Relaxed structures from a DFT study of In on Ga's site at the Ga core of the perfect 60° dislocation in GaP (F-43m)

They can include metastable forms and reference structures, such as a clean host or a free molecule. Learned potentials proposed many of the starting structures, and made any amorphous part.

The defect in the dipole's cell (Ga287InP288), relaxed in r2SCAN:
576
Lattice="18.2202 -18.9769 -0.8794 21.7806 18.9769 0.4988 0 0 15.4207" pbc="T T T"
P 23.823 -0.417 -0.238
P 22.111 -3.567 0
Ga 17.614 -2.766 -0.015
Ga 24.325 -2.761 0.003
P 20.063 -6.723 0.145
Ga 22.279 -5.936 0.125
P 15.466 -3.605 0.068
P 19.86 -16.209 0.191
Ga 15.516 -15.413 0.245
Ga 22.148 -15.412 0.191
P 22.302 -13.039 0.218
Ga 24.574 -12.279 0.235
Ga 17.871 -12.247 0.245
P 17.906 -9.887 0.245
P 24.622 -9.882 0.213
Ga 20.122 -9.089 0.203
P 26.876 -6.653 0.191
Ga 15.634 -5.951 0.202
P 29.159 -3.292 0.178
P 15.656 -13.055 0.302
Ga 26.876 -9.077 0.252
Ga 29.129 -5.759 0.254
P 10.66 -0.657 0.266
Ga 13.528 -9.115 0.359
P 13.469 -6.789 0.361
Ga 11.183 -2.926 0.386
P 11.331 -9.891 0.482
Ga 31.626 -2.634 0.475
Ga 9.106 -6.13 0.588
P 38.905 -0.419 0.633
P 6.883 -6.783 0.693
P 9.095 -3.842 0.708
P 32.28 -0.311 0.7
Ga 34.592 0.432 0.659
Ga 4.982 -2.749 0.843
P 35.073 2.766 0.804
Ga 33.125 6.775 0.923
P 5.522 -0.43 1.037
Ga 7.87 0.299 1.045
Ga 1.184 0.423 1.009
Ga 30.902 3.816 0.958
P 30.902 6.112 1.022
P 8.491 2.631 1.107
P 28.744 3.034 1.096
Ga 28.667 9.881 1.123
Ga 10.911 3.318 1.231
P 10.881 5.775 1.211
Ga 26.495 6.812 1.193
P 13.132 9.086 1.233
P 26.46 9.135 1.214
P 24.335 5.95 1.305
Ga 13.125 6.659 1.282
P 19.873 9.08 1.33
Ga 15.387 9.877 1.303
Ga 22.089 9.886 1.306
P 22.146 12.247 1.336
P 15.451 12.27 1.309
Ga 24.362 13.067 1.297
P 15.62 2.729 1.409
P 22.309 2.753 1.45
Ga 17.834 3.544 1.437
Ga 24.459 3.599 1.362
P 17.693 5.916 1.358
Ga 19.91 6.713 1.355
Ga 17.723 13.035 1.352
P 17.921 15.405 1.412
P 24.534 15.423 1.376
Ga 20.209 16.215 1.42
P 13.86 -0.511 1.496
Ga 16.008 0.371 1.592
P 20.515 -0.422 1.675
P 27.004 -0.425 1.687
Ga 22.681 0.405 1.658
P 18.753 -3.572 1.934
Ga 20.938 -2.77 1.899
P 25.543 -3.55 1.978
Ga 14.344 -2.809 1.977
Ga 27.787 -2.697 2.025
Ga 18.795 -15.405 2.127
Ga 21.195 -12.249 2.146
P 21.239 -9.879 2.134
Ga 23.478 -9.1 2.131
P 16.744 -6.739 2.131
P 23.434 -6.722 2.069
Ga 18.933 -5.932 2.065
Ga 25.667 -5.922 2.096
In 29.1 0.748 2.096
P 16.549 -16.229 2.161
P 18.955 -13.042 2.166
Ga 14.608 -12.232 2.245
P 27.997 -9.917 2.199
Ga 16.812 -9.09 2.178
P 30.265 -6.614 2.212
P 14.617 -9.895 2.273
Ga 12.371 -6.029 2.305
P 12.254 -3.71 2.292
Ga 10.227 -9.156 2.431
Ga 32.555 -5.888 2.352
P 32.721 -3.499 2.404
P 10.201 -6.852 2.489
Ga 35.072 -2.75 2.466
Ga 5.843 -5.968 2.645
P 35.596 -0.416 2.579
Ga 37.88 0.405 2.57
P 5.931 -3.63 2.746
Ga 8.142 -2.97 2.676
Ga 31.55 0.698 2.725
Ga 34.124 3.66 2.753
P 34.186 5.984 2.83
P 2.212 -0.398 2.933
P 31.921 2.99 2.86
P 8.761 -0.704 2.997
Ga 4.504 0.412 2.962
P 5.015 2.751 2.996
Ga 7.367 3.474 3.03
Ga 27.647 3.776 3.042
P 7.467 5.873 3.05
Ga 29.802 6.839 2.97
P 29.773 9.147 3.028
P 27.603 6.083 3.107
Ga 9.751 6.626 3.119
Ga 12.007 9.925 3.141
P 12.171 2.612 3.196
P 14.302 5.888 3.231
Ga 23.227 6.739 3.236
P 16.518 9.081 3.239
P 23.184 9.093 3.226
Ga 25.377 9.914 3.159
P 25.412 12.254 3.208
Ga 12.617 0.241 3.314
P 25.572 2.8 3.292
Ga 14.406 3.496 3.298
P 21.036 5.923 3.287
Ga 16.54 6.697 3.273
Ga 18.758 9.869 3.258
P 18.824 12.24 3.277
Ga 21.065 13.043 3.273
P 21.262 15.407 3.338
Ga 23.51 16.24 3.319
P 18.997 2.75 3.389
Ga 21.184 3.561 3.364
P 17.188 -0.426 3.567
P 23.809 -0.422 3.639
Ga 19.36 0.395 3.566
Ga 25.933 0.464 3.584
Ga 17.614 -2.766 3.841
P 15.466 -3.605 3.923
P 22.109 -3.57 3.858
Ga 24.323 -2.764 3.862
P 19.86 -16.208 4.047
Ga 22.148 -15.412 4.047
P 20.062 -6.724 4.001
P 26.877 -6.654 4.047
Ga 22.278 -5.938 3.982
P 29.16 -3.292 4.026
Ga 15.517 -15.413 4.103
P 22.302 -13.039 4.074
Ga 24.574 -12.279 4.091
Ga 17.872 -12.248 4.101
P 17.906 -9.887 4.102
P 24.621 -9.882 4.069
Ga 20.121 -9.09 4.06
Ga 26.876 -9.077 4.109
Ga 15.634 -5.952 4.058
Ga 29.13 -5.757 4.11
P 10.659 -0.657 4.121
P 15.657 -13.055 4.159
Ga 13.526 -9.117 4.215
P 13.468 -6.79 4.216
Ga 11.183 -2.926 4.241
P 11.329 -9.893 4.337
Ga 31.635 -2.642 4.326
Ga 9.105 -6.13 4.444
P 6.883 -6.783 4.548
P 38.903 -0.418 4.493
Ga 34.628 0.422 4.539
P 9.094 -3.842 4.563
P 32.344 -0.34 4.603
Ga 4.982 -2.749 4.699
P 35.077 2.764 4.662
Ga 30.907 3.816 4.82
Ga 33.123 6.773 4.778
P 5.522 -0.43 4.892
Ga 7.87 0.299 4.9
Ga 1.182 0.423 4.866
P 30.897 6.111 4.874
P 8.491 2.631 4.963
P 28.746 3.012 4.955
Ga 28.667 9.881 4.978
Ga 10.911 3.318 5.086
P 10.881 5.775 5.067
Ga 13.125 6.659 5.137
Ga 26.495 6.811 5.052
P 13.132 9.086 5.088
P 26.46 9.134 5.071
Ga 24.461 3.598 5.212
P 17.693 5.916 5.214
P 24.335 5.949 5.16
Ga 19.91 6.713 5.21
P 19.873 9.08 5.185
Ga 15.387 9.877 5.159
Ga 22.089 9.886 5.161
P 22.145 12.247 5.191
P 15.45 12.27 5.166
Ga 17.722 13.036 5.208
Ga 24.362 13.067 5.152
P 24.534 15.423 5.231
P 15.62 2.729 5.265
P 22.311 2.753 5.306
Ga 17.834 3.544 5.293
P 17.921 15.405 5.269
Ga 20.208 16.216 5.276
P 13.86 -0.511 5.351
Ga 16.008 0.371 5.448
P 20.51 -0.423 5.537
P 27.158 -0.336 5.544
Ga 22.674 0.405 5.526
P 18.752 -3.573 5.791
P 25.569 -3.512 5.831
Ga 14.344 -2.809 5.832
Ga 20.937 -2.77 5.756
Ga 29.089 0.86 5.752
P 23.445 -6.708 5.924
Ga 18.932 -5.933 5.921
Ga 25.682 -5.897 5.949
Ga 27.822 -2.652 5.881
P 16.551 -16.228 6.019
Ga 18.796 -15.404 5.984
P 18.957 -13.04 6.022
Ga 21.197 -12.245 6.002
P 21.244 -9.873 5.989
Ga 16.809 -9.093 6.034
Ga 23.484 -9.09 5.987
P 16.743 -6.741 5.986
Ga 14.601 -12.238 6.1
P 14.614 -9.899 6.128
P 27.997 -9.917 6.055
P 30.264 -6.615 6.067
P 12.254 -3.711 6.147
Ga 12.37 -6.029 6.16
Ga 32.555 -5.888 6.211
Ga 10.227 -9.156 6.287
P 10.201 -6.852 6.345
P 32.717 -3.501 6.266
Ga 35.069 -2.753 6.325
Ga 37.887 0.405 6.438
Ga 5.843 -5.968 6.5
Ga 8.142 -2.97 6.531
P 35.61 -0.421 6.459
Ga 31.373 0.69 6.511
P 5.93 -3.631 6.601
Ga 34.105 3.645 6.606
P 31.902 2.964 6.713
P 34.177 5.973 6.684
P 2.212 -0.398 6.789
Ga 4.504 0.412 6.818
Ga 29.804 6.838 6.826
P 8.761 -0.704 6.852
P 5.015 2.751 6.852
Ga 7.367 3.474 6.885
Ga 27.651 3.759 6.914
P 7.467 5.873 6.905
P 29.773 9.145 6.883
P 27.609 6.071 6.959
Ga 9.751 6.626 6.975
Ga 12.007 9.925 6.996
Ga 25.377 9.914 7.014
P 12.171 2.612 7.051
P 25.571 2.806 7.147
P 14.302 5.888 7.087
P 21.036 5.924 7.142
Ga 16.54 6.698 7.128
Ga 23.227 6.738 7.091
P 16.518 9.081 7.095
P 23.184 9.092 7.081
Ga 18.758 9.869 7.113
P 18.823 12.24 7.132
P 25.412 12.254 7.064
Ga 21.065 13.043 7.128
Ga 12.616 0.241 7.169
P 18.998 2.751 7.244
Ga 14.405 3.496 7.153
Ga 21.185 3.563 7.218
P 21.262 15.406 7.194
Ga 23.51 16.241 7.174
P 17.186 -0.426 7.424
Ga 19.357 0.396 7.425
Ga 25.983 0.483 7.431
P 23.85 -0.412 7.483
P 22.117 -3.563 7.712
Ga 17.614 -2.766 7.696
Ga 24.333 -2.755 7.715
Ga 22.282 -5.932 7.836
P 15.466 -3.606 7.779
P 19.861 -16.208 7.904
Ga 22.149 -15.411 7.902
P 22.303 -13.038 7.929
Ga 24.575 -12.277 7.946
P 24.623 -9.88 7.924
Ga 20.122 -9.087 7.914
P 20.066 -6.721 7.856
P 26.878 -6.648 7.901
Ga 15.633 -5.952 7.913
P 29.163 -3.291 7.883
Ga 15.51 -15.415 7.957
P 15.654 -13.056 8.014
Ga 17.869 -12.248 7.956
P 17.907 -9.887 7.956
Ga 26.876 -9.073 7.963
Ga 29.131 -5.756 7.964
P 10.659 -0.657 7.976
Ga 13.526 -9.118 8.07
P 13.468 -6.791 8.072
Ga 11.183 -2.927 8.096
P 11.329 -9.895 8.192
Ga 31.62 -2.63 8.182
Ga 9.105 -6.13 8.299
P 6.883 -6.784 8.403
P 9.094 -3.843 8.418
P 38.91 -0.421 8.355
P 32.243 -0.306 8.413
Ga 34.563 0.429 8.377
P 35.066 2.762 8.515
Ga 4.982 -2.749 8.554
Ga 33.121 6.77 8.633
P 5.523 -0.43 8.748
Ga 1.187 0.423 8.725
Ga 30.908 3.812 8.672
P 30.897 6.107 8.73
Ga 7.871 0.299 8.755
P 8.491 2.631 8.818
P 28.751 3.003 8.82
Ga 28.667 9.88 8.833
Ga 10.911 3.318 8.941
P 10.881 5.775 8.922
Ga 26.499 6.806 8.903
P 13.132 9.086 8.943
P 26.461 9.13 8.924
P 24.337 5.951 9.014
Ga 13.125 6.659 8.992
P 19.872 9.08 9.04
Ga 15.387 9.876 9.015
Ga 22.089 9.886 9.015
P 22.145 12.247 9.046
P 15.451 12.269 9.022
Ga 24.361 13.068 9.007
P 15.619 2.729 9.12
Ga 17.833 3.545 9.148
Ga 24.462 3.601 9.071
P 17.692 5.916 9.069
Ga 19.909 6.714 9.065
Ga 17.723 13.034 9.064
P 17.921 15.403 9.127
P 24.534 15.423 9.086
Ga 20.208 16.214 9.133
P 13.858 -0.511 9.206
P 22.313 2.753 9.16
Ga 16.005 0.371 9.303
P 20.524 -0.42 9.387
P 27.161 -0.336 9.408
Ga 22.694 0.407 9.37
P 18.755 -3.571 9.645
Ga 20.941 -2.768 9.61
P 25.571 -3.51 9.687
Ga 14.343 -2.809 9.687
Ga 27.826 -2.653 9.74
Ga 29.071 0.873 9.681
Ga 18.793 -15.404 9.838
P 21.244 -9.873 9.844
Ga 23.484 -9.088 9.842
P 16.744 -6.74 9.841
P 23.447 -6.706 9.779
Ga 18.934 -5.931 9.775
Ga 25.683 -5.895 9.804
P 16.546 -16.23 9.871
P 18.956 -13.04 9.876
Ga 21.197 -12.244 9.857
P 27.997 -9.915 9.909
Ga 16.81 -9.092 9.889
P 30.265 -6.612 9.922
Ga 14.6 -12.238 9.955
P 14.614 -9.899 9.983
Ga 12.37 -6.03 10.015
P 12.253 -3.711 10.002
Ga 10.227 -9.157 10.141
Ga 32.554 -5.882 10.063
P 32.713 -3.493 10.116
P 10.2 -6.853 10.2
Ga 35.063 -2.75 10.177
P 35.575 -0.414 10.294
Ga 37.867 0.405 10.283
Ga 5.843 -5.968 10.355
Ga 8.142 -2.97 10.386
Ga 31.363 0.695 10.389
P 5.931 -3.631 10.456
Ga 34.104 3.646 10.462
P 34.177 5.974 10.54
P 2.216 -0.399 10.645
P 31.901 2.967 10.571
P 8.761 -0.704 10.707
Ga 4.507 0.412 10.674
P 5.017 2.751 10.707
Ga 7.367 3.475 10.74
Ga 29.804 6.837 10.681
P 29.773 9.145 10.738
Ga 27.652 3.761 10.77
P 7.468 5.874 10.76
P 27.609 6.072 10.815
Ga 9.752 6.627 10.829
P 12.171 2.612 10.906
P 14.302 5.888 10.942
Ga 23.227 6.739 10.946
P 23.184 9.093 10.935
Ga 12.007 9.927 10.851
Ga 25.377 9.915 10.866
P 25.412 12.254 10.917
Ga 12.616 0.241 11.024
P 25.571 2.807 11.005
Ga 14.406 3.497 11.008
P 21.036 5.924 10.996
Ga 16.54 6.697 10.984
P 16.518 9.08 10.95
Ga 18.758 9.868 10.969
P 18.824 12.239 10.988
Ga 21.065 13.042 10.984
P 21.263 15.405 11.05
Ga 23.511 16.24 11.03
P 18.998 2.751 11.098
Ga 21.184 3.562 11.072
P 17.187 -0.425 11.275
P 23.848 -0.412 11.339
Ga 19.359 0.396 11.272
Ga 25.98 0.482 11.29
Ga 17.614 -2.766 11.55
P 15.466 -3.605 11.633
P 22.118 -3.563 11.567
Ga 24.333 -2.755 11.57
P 20.066 -6.721 11.711
Ga 22.283 -5.932 11.691
P 29.164 -3.29 11.742
P 19.86 -16.208 11.757
Ga 15.51 -15.415 11.811
Ga 22.148 -15.411 11.756
P 22.302 -13.038 11.783
Ga 24.575 -12.277 11.801
Ga 17.87 -12.247 11.81
P 17.907 -9.886 11.811
P 24.623 -9.879 11.779
Ga 20.123 -9.087 11.769
Ga 26.876 -9.073 11.818
P 26.878 -6.648 11.756
Ga 15.633 -5.952 11.768
Ga 29.131 -5.755 11.82
P 10.659 -0.657 11.831
P 15.654 -13.056 11.868
Ga 13.526 -9.117 11.925
P 13.468 -6.79 11.926
P 11.329 -9.894 12.047
Ga 11.183 -2.926 11.952
Ga 31.621 -2.63 12.037
Ga 9.105 -6.13 12.154
P 38.901 -0.419 12.199
Ga 34.566 0.429 12.233
P 6.883 -6.784 12.258
P 9.094 -3.842 12.274
P 32.251 -0.309 12.276
Ga 4.983 -2.749 12.409
P 35.067 2.762 12.37
Ga 30.907 3.815 12.529
Ga 33.121 6.772 12.488
P 5.524 -0.431 12.603
Ga 7.872 0.299 12.611
Ga 1.182 0.423 12.575
P 30.896 6.11 12.587
P 8.492 2.631 12.673
P 28.749 3.009 12.68
Ga 28.667 9.88 12.688
Ga 10.911 3.318 12.796
P 10.881 5.775 12.777
Ga 13.125 6.66 12.847
Ga 26.494 6.814 12.755
P 13.132 9.086 12.798
P 26.459 9.137 12.777
Ga 24.459 3.602 12.926
P 17.693 5.916 12.924
P 24.335 5.952 12.869
Ga 19.91 6.713 12.92
P 19.873 9.08 12.896
Ga 15.387 9.878 12.869
Ga 22.089 9.885 12.871
P 22.146 12.246 12.901
P 15.45 12.272 12.876
Ga 17.722 13.036 12.918
Ga 24.362 13.066 12.862
P 24.535 15.422 12.941
P 15.62 2.729 12.975
P 22.31 2.754 13.013
Ga 17.834 3.544 13.002
P 17.918 15.405 12.978
Ga 20.206 16.215 12.986
P 13.86 -0.511 13.061
P 20.513 -0.422 13.237
Ga 16.008 0.371 13.157
Ga 22.678 0.406 13.219
P 27.161 -0.334 13.265
P 18.753 -3.572 13.499
P 25.57 -3.51 13.543
Ga 14.344 -2.809 13.542
Ga 20.938 -2.769 13.463
Ga 29.069 0.88 13.544
P 23.446 -6.707 13.634
Ga 18.932 -5.932 13.63
Ga 27.824 -2.652 13.596
P 16.549 -16.229 13.725
Ga 18.795 -15.404 13.692
P 18.956 -13.04 13.731
Ga 21.197 -12.245 13.711
P 21.244 -9.873 13.699
Ga 16.81 -9.092 13.743
Ga 23.484 -9.089 13.697
P 16.743 -6.74 13.696
Ga 25.682 -5.896 13.661
Ga 14.602 -12.237 13.81
P 14.615 -9.898 13.838
P 27.997 -9.917 13.764
P 30.264 -6.614 13.777
Ga 12.371 -6.029 13.87
Ga 32.554 -5.884 13.919
P 12.254 -3.71 13.857
Ga 10.228 -9.155 13.997
P 32.713 -3.494 13.971
Ga 35.066 -2.751 14.032
P 10.201 -6.852 14.055
P 35.59 -0.416 14.142
Ga 37.876 0.405 14.135
Ga 5.843 -5.968 14.21
Ga 8.143 -2.97 14.241
Ga 31.366 0.701 14.245
P 5.931 -3.631 14.312
Ga 34.107 3.648 14.316
P 31.905 2.97 14.426
P 34.178 5.976 14.395
P 2.212 -0.399 14.497
Ga 4.504 0.412 14.527
Ga 29.804 6.838 14.539
P 8.762 -0.704 14.563
P 5.015 2.751 14.561
Ga 7.367 3.474 14.595
Ga 27.647 3.78 14.623
P 7.467 5.873 14.615
P 29.774 9.146 14.594
P 27.603 6.087 14.665
Ga 9.752 6.626 14.684
Ga 12.007 9.926 14.706
Ga 25.377 9.914 14.723
P 12.171 2.612 14.761
P 14.302 5.888 14.797
Ga 16.54 6.697 14.838
Ga 23.228 6.738 14.802
P 16.518 9.081 14.804
P 23.184 9.093 14.791
Ga 18.758 9.869 14.823
P 18.824 12.24 14.842
P 25.412 12.254 14.773
Ga 21.065 13.043 14.838
Ga 12.617 0.241 14.879
P 25.569 2.81 14.858
Ga 14.406 3.496 14.863
Ga 21.184 3.562 14.928
P 21.036 5.923 14.852
P 21.262 15.406 14.903
Ga 23.511 16.24 14.884
P 18.998 2.75 14.953
P 17.187 -0.425 15.131
Ga 19.36 0.396 15.129
Ga 25.948 0.48 15.124
